Computed values

In the lab, the (110) surface of InP (F-43m) shows an ionisation energy of 5.69 eV ((110) face, photothreshold). We ran r2SCAN meta-GGA on the (110) surface of zinc-blende InP in F-43m (10.4 Å film) and found that its E_vac − E_VBM is 5.4 eV. We ran DFT (PBEsol) on the (11-20) alpha-LiAlO2 surface in R-3m (slab thickness = 8.5 Å) and found that its E_vac − E_VBM is 5.9 eV. When SnS2 (P-3m1) is measured, the ionisation energy is 6.44 eV (single crystal, 300 K, slight surface contamination, possible band bending, XPS). We ran PBEsol+D3 on a sheet of 4H-SnS2 in P63mc (1 layer) and found that its E_vac − E_VBM is 6.7 eV. We ran r2SCAN meta-GGA on the (010) surface of SiGe2N4 in P21/m (4.5 Å film) and found that its E_vac − E_VBM is 6.2 eV. When the (11-20) trigonal InGaAlP3 surface in P3m1 (slab thickness = 6.0 Å) is calculated with WC, the E_vac − E_VBM is 5.5 eV. When a nanosheet of Sn2GeSb6Te12 is calculated with DFT (PBEsol), the E_vac − E_VBM is 4.8 eV. When the (100) surface of Al3PAs2 in I-4m2 (5.9 Å film) is calculated with r2SCAN meta-GGA, the E_vac − E_VBM is 5.7 eV. In the lab, SiO2 (amorphous) shows an ionisation energy of 9.4 eV. We ran PBE0@PBE on the (100) monoclinic SiO2 surface in P21 (slab thickness = 13.1 Å) and found that its E_vac − E_VBM is 8.3 eV. We ran DFT-LDA on the (010) orthorhombic Ge2N2O surface in Cmc21 (slab thickness = 5.8 Å) and found that its E_vac − E_VBM is 6.6 eV. We ran vdW-DF on the (11-20) rhombohedral NaInSe2 surface in R-3m (slab thickness = 6.0 Å) and found that its E_vac − E_VBM is 4.6 eV. When a sheet of AgBiPCl (under +1% of biaxial strain in its plane) is calculated with DFT (PBEsol) (remark: doubtful), the E_vac − E_VBM is 4.0 eV. When a sheet of MoSSe in P-3m1 (1 layer) is calculated with DFT-LDA (remark: doubtful), the E_vac − E_VBM is 5.5 eV. We ran DFT-LDA on a nanosheet of trigonal ScGe2SbS5 in P3m1 (1 layer thick) (remark: doubtful) and found that its E_vac − E_VBM is 6.6 eV. We ran DFT (PBEsol) on the (11-20) rhombohedral SnGe surface in R-3m (H-capped slab of thickness 6.6 Å) and found that its E_vac − E_VBM is 4.6 eV. We ran PBE+D3 on the (10-10) surface of MgTe in P63mc (7.9 Å film) and found that its E_vac − E_VBM is 5.8 eV. We ran DFT (PBE) on the (110) zincblende BP surface (slab thickness = 9.6 Å) and found that its E_vac − E_VBM is 5.4 eV.